Calculations on a Pca2_1 Hf0.5Zr0.5O2 (010) slab in vacuum (2 cation layers) (P along c, Hf and Zr ordered on alternate planes, F substituted for 2 O per 27 Å² on each face, 2 F per O removed) with r2SCAN+rVV10 (remark: not checked against measurements; it may have no barrier to the lower form; only metastable; the k-mesh can miss a band edge) yield a bulk-referenced electron affinity (average of the two surfaces) of 5.38 eV.